r²SCAN+U shifted to the HSE06 gap run on 12R-Ba4CeMn3O12 finished: no(589 nm) = 2.25, index of refraction along c at a wavelength of 589 nm = 2.35